Mo2AsP2 (Cm) by LDA (remark: doubtful: it includes the strain energy of another functional's geometry) => mixing enthalpy with respect to C2/m Mo2P3 and C2/m Mo2As3 8.908 meV per atom